Calculated properties

hybrid DFT (HSE06) run on SnHg3Se4 [#31] finished: computed smallest direct gap = 1.359 eV
DFT (r2SCAN) run on Ba4ZrTa3O12 [#166] finished: volume = 14.8 Å³/atom
r2SCAN+D4 run on BSiPN4 [#146], neutral interstitial F, relative to the pure elements, supercell of 49 atoms finished: formation energy = -1.52 eV
SevenNet-0 (machine-learned potential) run on Fe3Ni3Pt [I4mm] finished: volume = 11.6 Å³/atom